ZrMo3B4 in Pmm2
functional: DFT (PBEsol)
electronic density of states near the Fermi level (within about 0.2 eV): 0.372 states/eV per atom
Voigt–Reuss–Hill shear modulus: 184.4 GPa
Young's modulus (Voigt–Reuss–Hill average): 452.7 GPa
isotropic Poisson ratio (VRH): 0.228
polycrystalline longitudinal elastic wave velocity vl: 8.034 km/s
polycrystalline transverse sound velocity: 4.771 km/s

Cs2MoF5 in P4/mmm, under biaxial strain of +1.5% in the (001) plane, other dimensions fixed
functional: DFT-LDA
remark: not the ground state
largest atomic spin magnetic moment: 2.523 Bohr magnetons

MgCdO2 in C2/c
functional: DFT (PBEsol)
theoretical density: 5.952 g/cm³
mean NN distance: 2.097 Å
length of lattice vector a: 11.42 Å
b-axis lattice constant: 3.069 Å
lattice parameter c: 5.588 Å
angle between the a and c axes of the conventional cell: 106.0 °

TaNb2Pd6Al3 in Cmmm
functional: HISS+SOC
theoretical energy band gap: 0.00 eV

Zr3RuAl3Sn2 in P-62m
functional: optB88-vdW
remark: doubtful: it includes the strain energy of another functional's geometry
E_f: -0.44 eV/atom

Al3BSb4 in Pmm2
functional: hybrid DFT (HSE06)
theoretical min. direct gap: 0.964 eV

Ca2Zn2SiAl in P-6m2
functional: DFT (PBEsol)
electronic density of states near the Fermi level (within about 0.2 eV): 0.468 states/eV per atom
Voigt–Reuss–Hill shear modulus: 37.95 GPa
Young's modulus (Voigt–Reuss–Hill average): 91.32 GPa
elastic tensor component C11: 139.9 GPa
elastic tensor component C12: 30.12 GPa
elastic tensor component C13: 36.07 GPa

Pb5SnTe6 in P-3m1
functional: GFN1-xTB (tight binding)
Voigt–Reuss–Hill shear modulus: 51.26 GPa
Young's modulus (Voigt–Reuss–Hill average): 131.0 GPa
elastic tensor component C11: 169.2 GPa
elastic tensor component C12: 35.75 GPa
elastic tensor component C13: 88.00 GPa
elastic tensor component C33: 120.9 GPa